Formula  Symmetry  System  Theory  Remark  Result
interfacial N-vacancy–H complex in the coherently strained Al0.25Ga0.75N/GaN(0001) heterostructure  -  1.0 Å into the Al0.25Ga0.75N from interface 1, the Ga face, (0001), of GaN against Al0.25Ga0.75N  hybrid DFT (HSE06)  one site in one model; the passivant doesn't stay bonded at the defect  net spin magnetic moment in charge state +2 0.00 Bohr magnetons; IAO partial charge on H (charge state +2) -0.17 e
adsorbate-free GaP(110)  -  etch step *PH2 + *PH → *P + PH3(g) (PH3 forming from PH2 and a neighbouring PH; once the site has reacted with 3 HF), 1.25 nm² cell  HSE06-D3(BJ)//r²SCAN+rVV10  its k-points omit Γ, so the gap may be too wide; the product's form varies between like surfaces  calculated Eg (thin slab with surface states, after the step, any gaseous product desorbed) 2.23 eV; highest occupied energy level of the slab relative to vacuum after the reaction step and removal of any gaseous product -6.66 eV; vacuum-referenced energy of the slab's lowest unoccupied state after reaction and desorption of any volatile product -4.42 eV
Al7InN8  Cm, no. 8  vanadium substitutional on Al, an ordered alloy, on the 4b site with 4 N neighbours at a mean 1.90 Å  DFT (r2SCAN)  -  unpaired-electron count n_unp at a net charge of +2 0.0; unpaired-electron count n_unp at a net charge of +1 1; unpaired-electron count n_unp at a net charge of 0 2; unpaired-electron count n_unp at a net charge of -1 3; local magnetic moment on the V atom in charge state +1, within its PAW sphere 0.97 Bohr magnetons; local magnetic moment on the V atom in charge state 0, within its PAW sphere 1.81 Bohr magnetons
bare Cu2O (111) substrate  -  C atom (in C3H7Cl2Si; bonded to 2 H, C and Si) of reacted Si(nPr)Cl3 (split into C3H7Cl2Si (on Cu and O) and Cl (on Cu)), coverage 0.81 per nm²  PBEsol ΔSCF on r²SCAN+rVV10 geometries  its lab check passed, but had no case like this; another termination may be more stable; the surface is metastable, as it has a lower form; includes a rearrangement of the slab; other products may be lower  C 1s binding energy (referenced to the vacuum level of the adsorbate-free surface, calibrated to one measured line) 290.07 eV
HZO  Pc, no. 7  Ta substitutional on Hf adjacent to an O monovacancy (Ta_Hf–V_O), polar orthorhombic phase, Hf and Zr in alternate (001) planes, charge 0, spin 1/2, on the O site with 2 Hf and 2 Zr at a mean 2.19 Å, about C1 symmetry, nucleus: O with 1 Hf at 2.14 Å, 2 Zr at 2.15 to 2.21 Å and 1 Ta at 2.18 Å, 2.18 Å from the atom with the most spin  PBEsol on HSE06 geometries  -  isotropic hyperfine interaction with the oxygen-17 nucleus 1.34 MHz; anisotropic part b of the ¹⁷O hyperfine interaction (A∥ = a_iso + 2b) -2.73 MHz; ¹⁷O quadrupole coupling constant -2.22 MHz; Voronoi spin population of the atom 0.037 electrons
step in which adsorbed cyclo[CH(SiH2)CHCHCHCH] gives up H to the Si/Ti-terminated TiSi2(131) surface of the C54 phase (axes a < b < c), leaving cyclo[CH(SiH)CHCHCHCH]*  -  -  rev-vdW-DF2  this method missed its lab check; an adsorbate has partly split  activation energy (Ea) relative to the adsorbed reactant state 0.43 eV
GaF3(01-12) with one added GaF3 unit  -  reaction Ga(HCOO)2* + F* + HCOOH(g) → Ga(HCOO)3* + HF(g) at the added Ga atom (originally bonded to 6 F), 2.01 nm² cell  HSE06-D3(BJ)//r²SCAN+rVV10  not checked against measurements; a state is an ion pair, not a neutral adsorbed molecule; a state may be metastable  reaction energy of the ligand uptake step 0.01 eV
aqueous [WO2Cl(OH)2(H2O)]⁻ + H⁺ + e⁻ → [WOCl(OH)3(H2O)]⁻  -  -  r²SCAN-D4/SMD//B3LYP-D4 with 12 explicit outer waters  the method's mean absolute error on like measurements is 0.30 V  E⁰ vs. standard hydrogen electrode -0.76 V
reactant complex of the gas-phase protolysis MoH2(EtCp)2 + HCOOH → MoH(EtCp)2(HCOO) + H2  -  singlet  PW6B95-D3(BJ)//ωB97X-D3(BJ)  not checked against measurements  enthalpy relative to the separated reactants at 298 K -38.2 kJ mol⁻¹
hydrolytic cleavage of the scandium–nitrogen bond of the ScN model compound Sc(OH)2(H2O)-NHSc(OH)2(H2O) by H3O⁺ in aqueous acid  -  3 further explicit waters, etchant at 1 mol/L, hydrolysis  ωB97M-V/SMD//B3LYP-D4  this method missed its lab check; the metal has fewer neighbors than in many solids, so may react far more easily than its film; the metal may hold too few waters; ωB97M-V's barriers on metals are below measured ones; forms with a further bridge, which can be much lower, were left out  Gibbs energy of activation at 25 °C taken as the largest increase from the reactants or any preceding minimum 55.4 kJ mol⁻¹; log10 k (Eyring, per bond, k in s⁻¹, 25 °C, 1 M etchant) 3.1
the reaction Hf(NH3)F2* → Hf(NH3)F* + F* on Hf/N-terminated HfN(100)  -  -  optB88-vdW//rev-vdW-DF2  this method puts whole depositions too far uphill  surface reaction energy ΔE, each adsorbate in its own cell 0.92 eV
a-Ga-Zn-O (cation ratio Ga:Zn = 1:1)  -  Ga atom (bonded to 4 O; 3.35 Å from the defect) at an O vacancy (charge +2; the missing O was bonded to 2 Ga and 1 Zn; nearest metals Ga at 1.8 Å, Zn at 2.5 Å, Ga at 2.6 Å, Ga at 2.7 Å and Ga at 3.4 Å)  HSE06 on r²SCAN geometries  such values missed their lab check; a learned potential made the glass; includes a lasting rearrangement of the glass; the sign means little, as η is near 1  C_Q(⁷¹Ga) -19.3 MHz
Al vacancy near the interface of Al0.5Ga0.5N strained in-plane to the GaN(0001) lattice  -  3.5 Å into the Al0.5Ga0.5N from interface 2, the N face, (000-1), of GaN against Al0.5Ga0.5N, at a site bonded to 4 N  hybrid DFT (HSE06)  one site in one model  net spin magnetic moment in charge state 0 3 Bohr magnetons; shortest distance between N atoms on opposite sides of the vacancy, charge state 0 3.42 Å; maximum on-site spin moment from Hirshfeld partitioning, on N, charge state 0 0.63 Bohr magnetons
hexagonal wurtzite Al0.67Sc0.33N(0001) slab between the Ti-terminated (111) surfaces of two TiN electrodes shorted together  -  8 cation planes thick, ordered alloy with zigzag chains of the rarer cation, rock-salt TiN strained to fit the film, abrupt single-domain model, polarized from bottom to top, with one added H atom in the layer of cation plane 5 from the bottom, one per 55 Å², neutral cell, planes counted from the interface that the polarization points away from  r²SCAN+rVV10  not checked against measurements; the electrode is strained by up to 5.6%  band shift ΔE in cation layer 1 (defective minus pristine, Fermi levels aligned) -0.08 eV; band shift ΔE in cation layer 2 (defective minus pristine, Fermi levels aligned) -0.32 eV; band shift ΔE in cation layer 3 (defective minus pristine, Fermi levels aligned) -0.49 eV; band shift ΔE in cation layer 4 (defective minus pristine, Fermi levels aligned) -0.66 eV; band shift ΔE in cation layer 5 (defective minus pristine, Fermi levels aligned) -0.94 eV; band shift ΔE in cation layer 6 (defective minus pristine, Fermi levels aligned) -0.61 eV
SiH3CH3 adsorbed on Co/Si-terminated CoSi(100) precovered with 1.9 (Cp) per nm²  -  1.56 nm² cell  r²SCAN+rVV10//rev-vdW-DF2  the same calculation in rev-vdW-DF2 missed its lab check on clean surfaces; it may split as it lands; the slab's lower magnetic state isn't used  adsorption energy E_ads (negative = bound) -1.42 eV
GaH(CH3)2 + SiH4 → GaH2(CH3) + SiH3CH3 (gas-phase ligand exchange)  -  -  transition-state theory with Eckart tunneling on ωB97M-V//ωB97X-D3(BJ)  not checked against measurements  log10(k∞/cm³ molecule⁻¹ s⁻¹) at 100 °C -30.4; log10(k∞/cm³ molecule⁻¹ s⁻¹) at 200 °C -26.8; log10(k∞/cm³ molecule⁻¹ s⁻¹) at 300 °C -24.4; log10(k∞/cm³ molecule⁻¹ s⁻¹) at 400 °C -22.8
bixbyite indium oxide  Ia-3, no. 206  Ba substitutional on In (Ba_In), S6-symmetric In site, charge -1, no free-carrier scattering, 1e20 defects/cm³  PBEsol (partly with r²SCAN force constants) + T-matrix and Boltzmann transport  the same calculation in r2SCAN missed its lab check on dopants that give free carriers; the defect's scattering is probably a little low; rough, as an atom is too loosely held to be harmonic  mode-averaged phonon-defect scattering rate at 0.5 THz with only the interatomic force constants (IFCs) perturbed 0.044 ns⁻¹; mode-averaged phonon-defect scattering rate at 1 THz with only the interatomic force constants (IFCs) perturbed 1.6 ns⁻¹; mode-averaged phonon-defect scattering rate at 1.5 THz with only the interatomic force constants (IFCs) perturbed 17 ns⁻¹; mode-averaged phonon-defect scattering rate at 2 THz with only the interatomic force constants (IFCs) perturbed 25 ns⁻¹; mode-averaged phonon-defect scattering rate at 3 THz with only the interatomic force constants (IFCs) perturbed 60 ns⁻¹; mode-averaged phonon-defect scattering rate at 4 THz with only the interatomic force constants (IFCs) perturbed 56 ns⁻¹
the reaction Ir(C2H4)2(Cp)* → Ir(cyclo[CCHCHCHCH])(C2H4)2* + H* on Ir(211) precovered with 7.7 O per nm²  -  1.82 nm² cell  optB88-vdW//rev-vdW-DF2  the same calculation in rev-vdW-DF2 missed its lab check on clean surfaces' barriers  activation energy (Ea) relative to the adsorbed reactant state 0.89 eV
pristine (110) facet of Cu  -  ordered monolayer of the thiol C12H26S (R-SH → RS* + ½ H2, R = dodecyl), 5.58 molecules per nm², 1 per cell  optB88-vdW on rev-vdW-DF2 geometries  this kind of calculation missed its lab check; without the metal adatoms that real thiolates bind; such changes were mostly too negative; noisy by about 0.05 eV; a thicker slab binds a little more weakly  Φ_coated − Φ_uncoated -0.70 eV
HfO2  Pca21  C on O's site next to Mg on Hf's site, charge +1, at a 3-fold site of O, C1 symmetry, atom: the defect's C, with 2 O, 1 Mg and 1 Hf as neighbours  DFT (r2SCAN)  -  largest wavenumber from the one-atom partial Hessian (rest of the lattice frozen) 930 cm^-1; ν̃_E (intermediate-stiffness axis, all other atoms fixed) 723 cm^-1; Einstein-oscillator wavenumber ν̃_E for one atom vibrating along its axis of smallest force constant in an otherwise rigid lattice 471 cm^-1
the reaction Cu(cyclo[CH2CH2CHCHCH2CHCHCH])* → Cu* + cyclo[CH2CH2CHCHCH2CHCHCH]* on Al/Cu-terminated η2-CuAl(001) (axes b < c < a)  -  -  harmonic transition-state theory on rev-vdW-DF2  this method missed its lab check on barriers; the saddle has no imaginary mode on a rigid slab  log₁₀ of the forward rate constant kf (s⁻¹) at 200 °C 9.1; log₁₀ of the forward rate constant kf (s⁻¹) at 300 °C 9.5; log₁₀ of the forward rate constant kf (s⁻¹) at 400 °C 9.7; lg(k_rev/s⁻¹) at 300 °C, site-normalised, unit coverages 9.7
a-Ga-Zn-O (cation ratio Ga:Zn = 1:2)  -  O atom (of a hydroxyl; neighbours Zn at 2.03 Å (which has 4 O), Zn at 2.12 Å (4 O), Zn at 2.13 Å (4 O); H at 0.972 Å; 0.97 Å from the defect) at interstitial H (charge +1; as a hydroxyl; nearest metals Zn at 2.5 Å, Zn at 2.5 Å, Zn at 2.5 Å, Zn at 2.9 Å and Ga at 2.9 Å), 1 eV broadening, energy scale calibrated to ZnO's measured peak  r²SCAN with a full core hole  such values missed their lab check; a learned potential made the glass  oxygen K-edge photoabsorption onset (defined by σ reaching 0.25 Mb) 533.65 eV; intensity-weighted mean energy of the O K-edge absorption (528–548 eV) 539.15 eV; E_peak (O K-edge XAS, peak 1 of 3) 535.8 eV; hν at the 2nd of 3 O K-edge absorption maxima 538.6 eV; O K-edge XAS peak energy E_peak (3rd of 3) 544.2 eV
Ta substituting for Cu at the (211) twin boundary in θ-CuAl2  -  one solute atom per 0.74 nm²  DFT (r2SCAN)  not checked against measurements; a lower, rearranged form isn't counted  segregation energy at the most stable site, relative to a substitutional site in bulk CuAl2 (negative = favorable segregation) -0.89 eV
Ti(NH2)3I···NH3 precursor complex on the gas-phase protolysis pathway to Ti(NH2)4 + HI  -  singlet  PBE0-D3(BJ)//ωB97X-D3(BJ)  not checked against measurements  enthalpy relative to the separated reactants at 298 K -42.6 kJ mol⁻¹
clean (100) surface of TiN  -  reaction InMe3 → InMe2* + Me* (dissociative adsorption), 1.16 nm² cell  r²SCAN+rVV10  -  ΔE_ZPE of adsorption, prior to reaction 0.01 eV; zero-point vibrational energy (ZPVE) correction to the reaction energy of the product relative to the separated reactants -0.02 eV
Al(CH3)* + H* → CH4* + Al* on NiAl(100) (Al termination)  -  -  harmonic transition-state theory on r²SCAN+rVV10//rev-vdW-DF2  the same calculation in rev-vdW-DF2 missed its lab check on barriers  log10 of the forward rate coefficient in s⁻¹ per surface site at 200 °C, for unit coverages of the reactants -7.5; log10 of the forward rate coefficient in s⁻¹ per surface site at 300 °C, for unit coverages of the reactants -4.0; log10 of the forward rate coefficient in s⁻¹ per surface site at 400 °C, for unit coverages of the reactants -1.5; lg(k_rev/s⁻¹) at 300 °C, site-normalised, unit coverages -0.6
amorphous In-Ga-Zn-O (In:Ga:Zn = 1:4:1)  -  O atom (bonded to 2 Ga; 2.99 Å from the defect) at an O vacancy (charge +2; the missing O was bonded to 2 Ga and 1 Zn; nearest metals Ga at 2.1 Å, Ga at 2.4 Å, Ga at 2.8 Å, Ga at 3.0 Å and Zn at 3.2 Å)  DFT (r2SCAN)  not checked against measurements; a learned potential made the glass; without the cell's charged background, about 0.2 eV higher per unit of positive charge; with the core hole its sign may differ  O 1s binding energy shift in the initial-state approximation, relative to the O mean in the pristine film -0.40 eV; ΔEB(O 1s, initial state) with respect to the same site in the defect-free cell 0.26 eV
corundum-type gallium oxide  -  Sr substitutional on Ga (Sr_Ga)  r²SCAN with HSE06 band edges + a polaron self-interaction correction  the host's gap may be too narrow; the carriers probably lie mostly on the host's atoms; this method missed its lab check  acceptor ionization energy (0/-1) 1.54 eV; Ec − ε(0/-1) 3.10 eV
gaseous Te(NH2)(NEt2)  -  name: amido(diethylamido)tellurium  binary-encounter-Bethe (BEB) theory on Hartree-Fock orbitals with an ωB97M-V threshold  not checked against measurements  ⟨σ_ion v⟩ for Maxwellian electrons at kT_e = 2 eV 9.7e-16 m³/s; ⟨σ_ion v⟩ for Maxwellian electrons at kT_e = 3 eV 5.9e-15 m³/s; ⟨σ_ion v⟩ for Maxwellian electrons at kT_e = 5 eV 3.2e-14 m³/s; ⟨σ_ion v⟩ for Maxwellian electrons at kT_e = 10 eV 1.5e-13 m³/s
a-In-Zn-O (cation ratio In:Zn = 1:2)  -  Zn atom (bonded to 4 O; 2.76 Å from the defect) at an O vacancy (charge +2; the missing O was bonded to 4 Zn; nearest metals Zn at 2.0 Å, Zn at 2.4 Å, Zn at 2.8 Å, Zn at 2.8 Å and Zn at 3.1 Å)  DFT (r2SCAN)  such values missed their lab check; a learned potential made the glass; includes a lasting rearrangement of the glass  ⁶⁷Zn quadrupole coupling C_Q (eQV_zz/h) 24.7 MHz; η (EFG) 0.58
adsorbate-free θ-phase TaN(0001) with Ta as the top layer  -  ordered monolayer of the amine C12H27N (R-NH2 → RNH2*, R = dodecyl)  optB88-vdW on rev-vdW-DF2 geometries  not checked against measurements; the uncoated surface has a lower, rebuilt form; a small difference, which magnifies errors  reaction energy ΔEr per molecule inserted into the monolayer (from 3.84 to 4.48 molecules/nm², negative if downhill) -2.2 eV; reaction energy ΔEr per molecule inserted into the monolayer (from 4.48 to 5.38 molecules/nm², negative if downhill) -1.8 eV
parallel bilayer of Bi2SeTe2 in AbCaB CaBcA stacking  -  sites lettered from the bottom, anions in capitals  optB86b-vdW  not checked against measurements  VBM relative to the vacuum level above -5.258 eV; conduction band minimum relative to the top vacuum level -4.704 eV